We ran HSE06, as a correction to r2SCAN+rVV10 on ZnV2O6 (010) (space group Ccce) and found that its E_vac − E_VBM (HSE06) is 9.51 eV and its hybrid-functional (HSE06) electron affinity at the most stable facet is 6.71 eV.

We ran r2SCAN on YB3O6 (010) (space group P2_1/c) and found that its surface energy γ is 0.63 J/m^2.